First-principles data

formula; symmetry; system; functional; remark; result
Rb3PoH; No. 166; neutral O(i) center, 35-atom simulation cell, with respect to the elemental phases; LDA; doubtful: it includes the strain energy of another functional's geometry; ΔE_f -0.90 eV
BiSn4Te5; No. 87; -; BEEF-vdW; -; density of states within about 0.4 eV of the Fermi energy 0.435 states/eV per atom
ordered Sr0.5Ca0.5Ag2; No. 5; -; PET-OMAD-S (machine-learned potential); -; formation energy referenced to the Imma phases of CaAg2 and SrAg2 5.528 meV/atom
LaSc2In3; P4/mmm; (101) surface, 10.3 Å film; MACE-MPA-0 (machine-learned potential); -; specific surface energy 1.01 J m-2
CdMg3S2Se2; No. 35; -; mBJ; -; "computed maximum bandgap in the neighbourhood of the Fermi energy 3.473 eV; computed highest occupied to lowest unoccupied eigenvalue gap 3.473 eV"
IrPdGe; P4/nmm; -; GGA-PBEsol; -; density of states within about 0.4 eV of the Fermi energy 0.716 states/eV per atom
Al2CaO4; No. 11; Ni(Ca) center, 1 of 4 replaced; GGA-PBEsol; doubtful; computed maximum bandgap in the neighbourhood of the Fermi energy 2.483 eV
CsAuTeSe2; C2/c; -; GGA-PBEsol; -; min. optical phonon freq. at Γ (imag. as negative) 16.21 cm^-1
ScYAsTe; No. 8; -; GGA-PBEsol; -; "density of states within about 0.4 eV of the Fermi energy 0.422 states/eV per atom; formation energy referenced to the R-3m phases of Sc2AsTe and Y2AsTe 15.08 meV/atom"
K4BeP2; R-3m; (11-20) surface, 11.0 Å film; r2SCAN+D3(BJ)-ATM; -; computed energy gap 0.98 eV
RbSO4F; P-1; N substituting for O (site 4 of 4), 1 in 16; HSE06; -; "computed highest occupied to lowest unoccupied eigenvalue gap 3.994 eV; total magnetic moment per cell 1 μ_B; largest local spin magnetic moment μ_spin 0.489 μ_B"
NiTaSi; No. 166; (11-20)-oriented surface, 3.9 Å thick layer; MS-B86bl; -; computed energy gap 0.00 eV
MgAgPdZn; Pmmm; -; GGA-PBEsol; doubtful: the cell and its end members may not have kept one structure; formation energy referenced to the P4/mmm phases of MgAg2Zn and MgPd2Zn 21.35 meV/atom
Pt3MgO6; No. 65; Na(Mg) center, 1 of 6 replaced; optB88-vdW; doubtful: it includes the strain energy of another functional's geometry; substitution energy 2.58 eV
CoLaBC; No. 9; -; MACE-MPA-0 (machine-learned potential); -; "Voigt–Reuss–Hill shear modulus 57.13 GPa; E_VRH 151.5 GPa; highest Γ-point phonon frequency of the simulation cell 1112 cm^-1; formation energy referenced to the Cc phases of LaCoC2 and LaCoB2 -45.20 meV/atom; Poisson's ratio (Hill) 0.326; v_L (polycrystal) 5.825 km s⁻¹"
RuMoGe; No. 187; (11-20)-oriented surface, 10.5 Å thick layer; HSE06; doubtful: it includes the strain energy of another functional's geometry; specific surface energy 2.49 J m-2